Computed values

When GaAlNP (space group P3m1) is calculated with PBEsol, the lattice constant a is 3.459 Å, the lattice constant c is 5.801 Å, the density is 3.914 g/cm³ and the mean distance to the nearest neighbour is 2.058 Å.